{"compound": "gallium monoarsenide", "system": "Au on the Ga site, charge +1, spin 3/2, about C3v symmetry, nucleus: As with 4 Ga at 2.45 to 2.46 Å, 6.21 Å from the atom with the most spin, mean of 3 alike", "method": "r2SCAN on HSE06 geometries", "remark": "the ground state is unsure; rough, as it's sensitive to the k-mesh", "quadrupole coupling eQVzz/h of ⁷⁵As [MHz]": 16.4}